{"formula": "MgCdCuInSe4", "sg": "Cm", "xc": "r2SCAN+rVV10", "energy of formation [eV/atom]": -0.8}
{"formula": "Co5In3", "sg": "Im-3m", "xc": "HSE06", "remark": "doubtful", "energy of formation [eV/atom]": 0.0}
{"formula": "Nb3Ge", "sg": "Pm-3m", "xc": "r2SCAN+rVV10", "energy of formation [eV/atom]": -0.3}
{"formula": "Rh2Al2Sn", "sg": "P-3m1", "xc": "r2SCAN+SOC", "energy of formation [eV/atom]": -0.7}
{"formula": "CdAlAsO", "sg": "Pca21", "xc": "r²SCAN", "energy of formation [eV/atom]": -1.1}
{"formula": "ordered Mo0.4W0.6N", "sg": "P-6m2", "xc": "SCAN", "energy of formation [eV/atom]": -0.2}
{"formula": "Nb3CN2", "sg": "Ima2", "xc": "HSE06", "remark": "doubtful: it includes the strain energy of another functional's geometry", "energy of formation [eV/atom]": -1.0}
{"formula": "NbCdI4", "sg": "C2/m", "xc": "PET-OMAD-S (machine-learned potential)", "remark": "doubtful: it includes the strain energy of another functional's geometry", "energy of formation [eV/atom]": -0.5}